Computed values

With r²SCAN+U, we obtain for CrVF8 (P21/c) a mean atomic volume of 14 A^3/atom.

Calculations on V2TiO6 (P21/m, No. 11) with DFT (r2SCAN) yield a mass density of 4.61 g cm⁻³, an energy relative to competing phases of 64 meV per atom and a cohesive energy of the solid of 6.26 eV/atom.

With DFT (r2SCAN), we obtain for InTiN2 (P3) a mass density of 6.15 g cm⁻³, an energy relative to competing phases of 101 meV per atom, a cohesive energy of the solid of 5.10 eV/atom and a D(E_F) of 0.19 per eV per atom.

Calculations on Ba3Zn3N4 (C2/m) with DFT (r2SCAN) yield a mean atomic volume of 18 A^3/atom.

With r²SCAN+U, we obtain for RhScNiO5 (I4/mmm, No. 139) a maximum magnetic moment on an individual atom of 1.63 Bohr magnetons, a magnetization of 0.11 T, an absolute spin polarisation at the Fermi level of 99 % and an energy change from FM to the most stable non-FM ordering of -30 meV per magnetic atom.

With DFT (r2SCAN), we obtain for Y6CrGe (C2/m) a mass density of 4.74 g cm⁻³, an energy relative to competing phases of 93 meV per atom, a cohesive energy of the solid of 4.23 eV/atom and a D(E_F) of 0.68 per eV per atom.

With DFT (r2SCAN), we obtain for SrSnO (P4/nmm) (remark: the magnetic order is undecided) a maximum magnetic moment on an individual atom of 0.24 Bohr magnetons, a magnetization of 0.03 T, an absolute spin polarisation at the Fermi level of 59 % and an energy change from FM to the most stable non-FM ordering of 0.0 meV per magnetic atom.

Calculations on La4AsO2 (P3, No. 143) with r²SCAN+rVV10 yield a formation energy from the elements of -2.3 eV/atom.

Calculations on ordered Rb0.75K0.25BF4 (Pm, No. 6) with hybrid DFT (HSE06) yield a calculated minimum direct energy gap of 10.38 eV.

Calculations on HfGaF7 (P21, No. 4) with r²SCAN+rVV10 yield a mass density of 5.87 g cm⁻³, an energy relative to competing phases of 22 meV per atom and a cohesive energy of the solid of 5.34 eV/atom.

Calculations on the (40-3) surface of Lu3MgZrN5 (Cm) with DFT (r2SCAN) yield a surface energy σ of 1.3 J m-2.

Calculations on full-Heusler HfFe2Si with DFT (r2SCAN) yield a bulk modulus K of 230 GPa.

With a test of r²SCAN's magnetic order (no splitting calculated), we obtain for SrN2 (I4/mmm, No. 139) (remark: not an altermagnet) a mean AM spin splitting at the HSE06 level of 0.000 eV.

Calculations on OsInO4 (P2/c, No. 13) with DFT (r2SCAN) yield a rigidity modulus of 75 GPa and a modulus of elasticity in tension of 200 GPa.

With r²SCAN+U, we obtain for Cu3O2 (I41/amd) a rigidity modulus of 36 GPa and a modulus of elasticity in tension of 99 GPa.

Calculations on Ti2Co3YN4 (C2/m, No. 12) with DFT (r2SCAN) (remark: the magnetic order is undecided) yield a maximum magnetic moment on an individual atom of 2.11 Bohr magnetons, a magnetization of 0.50 T, an absolute spin polarisation at the Fermi level of 39 % and an energy change from FM to the most stable non-FM ordering of -7 meV per magnetic atom.